DFT (r2SCAN) gives the (010) surface of gamma-TeO2 (P212121) (ending in Te over O) a calculated energy gap at the surface of 3.49 eV.